Simulation summary

formula; space group; case; theory; result; measured
Ag2Sc2ZrO6; C2/m, No. 12; -; r2SCAN; "mass per unit volume 4.88 g/cm^3; energy of cohesion 6.05 eV atom⁻¹"; -
CsGaSi3P4; P21/m; -; vdW-DF-cx; "mass per unit volume 2.98 g/cm^3; formation energy with respect to competing phases 4 meV/atom"; -
TiPt5Ge; P4/mmm, No. 123; -; r2SCAN; "mass per unit volume 16.56 g/cm^3; formation energy with respect to competing phases -42 meV/atom; energy of cohesion 6.02 eV atom⁻¹; N(E_F) 0.19 per eV per atom"; -
Nd3Si6N11; P-42_1m, No. 113; -; r2SCAN; "mass per unit volume 5.00 g/cm^3; formation energy with respect to competing phases 69 meV/atom"; -
YNi4Ge; P6222; -; r2SCAN; "mass per unit volume 7.99 g/cm^3; formation energy with respect to competing phases 22 meV/atom; energy of cohesion 4.89 eV atom⁻¹; N(E_F) 0.82 per eV per atom"; -
ordered Hf0.8Ti0.2C; I4/m, No. 87; -; r2SCAN; "mass per unit volume 11.31 g/cm^3; formation energy with respect to competing phases 34 meV/atom; energy of cohesion 7.85 eV atom⁻¹; N(E_F) 0.12 per eV per atom"; -
ordered Mg0.75Hg0.25Se; P-43m, No. 215; -; r2SCAN+rVV10; "mass per unit volume 4.58 g/cm^3; formation energy with respect to competing phases 31 meV/atom; energy of cohesion 3.26 eV atom⁻¹"; -
CoSiN2; I-42d, No. 122; -; r2SCAN+rVV10; "mass per unit volume 4.79 g/cm^3; formation energy with respect to competing phases 27 meV/atom; energy of cohesion 5.61 eV atom⁻¹"; -
Ta3FeCo8; C2/m, No. 12; -; r2SCAN; "mass per unit volume 12.37 g/cm^3; energy of cohesion 5.59 eV atom⁻¹; N(E_F) 0.695 per eV per atom"; -
Zn6Ga10Ge9N26; P3, No. 143; -; r2SCAN; "mass per unit volume 5.96 g/cm^3; formation energy with respect to competing phases 26 meV/atom; energy of cohesion 4.27 eV atom⁻¹"; -
Cu16B16PoSe16S15; P1; -; r2SCANh; mass per unit volume 5.20 g/cm^3; -
KMgZrF7; P2_1/c, No. 14; -; r2SCAN; "mass per unit volume 3.52 g/cm^3; formation energy with respect to competing phases 14 meV/atom; energy of cohesion 5.25 eV atom⁻¹"; -
CrPO4; C2/m, No. 12; -; r2SCAN; "mass per unit volume 3.90 g/cm^3; formation energy with respect to competing phases 43 meV/atom; energy of cohesion 5.42 eV atom⁻¹"; -
MoO3; P2/c; -; r2SCAN+U; "mass per unit volume 4.42 g/cm^3; formation energy with respect to competing phases -37 meV/atom"; MoO3 (Pnma): density = 4.696 g/cm³ (299 K)
HfTi2N3; Cmcm, No. 63; -; r2SCAN; "mass per unit volume 8.49 g/cm^3; formation energy with respect to competing phases 32 meV/atom; energy of cohesion 6.92 eV atom⁻¹; N(E_F) 0.39 per eV per atom"; -
SrNiO2; C2/c, No. 15; -; r2SCAN; "mass per unit volume 5.05 g/cm^3; formation energy with respect to competing phases 0 meV/atom; energy of cohesion 5.12 eV atom⁻¹"; -
W4Rh; P4/mmm, No. 123; non-spin-polarized; r2SCAN; "mass per unit volume 17.91 g/cm^3; energy of cohesion 7.31 eV atom⁻¹; N(E_F) 0.692 per eV per atom"; -
Ni16CoSi7O32; P-43m; -; r2SCAN+U; "mass per unit volume 5.38 g/cm^3; formation energy with respect to competing phases 4 meV/atom"; -
Ni4GaGe3; P2_1/m, No. 11; -; r2SCAN; "mass per unit volume 8.20 g/cm^3; formation energy with respect to competing phases 16 meV/atom; energy of cohesion 4.42 eV atom⁻¹; N(E_F) 0.27 per eV per atom"; -
Cu18Ni4Te15; P4mm, No. 99; -; r2SCAN; "mass per unit volume 6.86 g/cm^3; formation energy with respect to competing phases 100 meV/atom; energy of cohesion 3.33 eV atom⁻¹; N(E_F) 0.47 per eV per atom"; -
CsGaC9SbTe; Cm, No. 8; -; r2SCAN+rVV10; "mass per unit volume 3.77 g/cm^3; formation energy with respect to competing phases 80 meV/atom; energy of cohesion 6.18 eV atom⁻¹; N(E_F) 0.07 per eV per atom"; -
Bi4Sc3InO16; P2; -; r2SCAN; "mass per unit volume 7.29 g/cm^3; formation energy with respect to competing phases 28 meV/atom; energy of cohesion 4.80 eV atom⁻¹"; -
LiAlP2S6; C2, No. 5; -; r2SCAN+rVV10; "mass per unit volume 2.44 g/cm^3; formation energy with respect to competing phases -26 meV/atom; energy of cohesion 3.86 eV atom⁻¹"; -
Na8Au2Te5Cl30; P-1, No. 2; -; r2SCAN; "mass per unit volume 2.95 g/cm^3; formation energy with respect to competing phases 32 meV/atom; energy of cohesion 2.61 eV atom⁻¹"; -